Crystal	Space group	Theory	Remark	Formation energy from the elements [eV/atom]	experimental value
Al4N2AsSb	No. 156	GGA-PBEsol	-	-0.5	-
KVTe2O8	C2/m	r²SCAN	-	-1.4	-
ZnPt3V2	No. 123	PET-OMat-S (machine-learned potential)	-	-0.6	-
ZrTaTi6	Amm2	MACE-MPA-0 (machine-learned potential)	-	0.1	-
KRbCs4Sb2	No. 187	PET-MAD-S 1.6 (machine-learned potential)	-	-0.6	-
NaSeO2F	No. 11	SevenNet-0 (machine-learned potential)	-	-1.5	-
CuLiS	No. 63	r2SCAN+D4	doubtful: it includes the strain energy of another functional's geometry	-0.8	-
BaSb4O6	No. 123	r²SCAN	-	-1.4	-
C5H3Cl2HgI2N	No. 15	rVV10	-	-0.2	-
GaInLi2Y4	No. 166	MS0	-	-0.4	-
Sn2Rh	No. 225	RPA@r2SCAN	-	-0.4	-
V2MnTe4	No. 8	GGA-PBEsol	-	-0.3	-
C6H8As2O4	No. 14	LDA	doubtful: it includes the strain energy of another functional's geometry	-0.4	-
dicobalt silicide (Co2Si)	No. 194	LAK	doubtful: it includes the strain energy of another functional's geometry	0.0	Co2Si (Co2Si type, orthorhombic, Pnma): formation enthalpy = -27.6 kcal/mol
MnMo7	P4/mmm	PET-OMat-S (machine-learned potential)	-	0.1	-
WPt2S4Se2	P3m1	MS2	doubtful: it includes the strain energy of another functional's geometry	-0.3	-